Calculated properties

With DFT (r2SCAN), we obtain for the recoil ejection of F from the surface of F-modified Si(100) (8.5 F atoms/nm² added to the clean p(2×2) buckled-dimer surface) (outermost F atom with 1 F-Si bond to the surface, recoil along the outward surface normal, 1.18 nm² cell, 0 K) a F–Si distance (bond to the surface, before recoil) of 1.61 angstrom and a pre-kick Bader charge of the kicked F of -0.84 e.
Calculations on the recoil ejection of F from the surface of Si0.5Ge0.5(100)-(2×1), with one H on each dimer atom, then modified (added HF: 4.9 per nm²) (kick along the outward normal to the F atom, which has 1 F-Si bond to the surface and is outermost, 1.22 nm² cell at 0 K) with DFT (r2SCAN) yield a F–Si distance (bond to the surface, before recoil) of 1.58 angstrom and a pre-kick Bader charge of the kicked F of -0.84 e.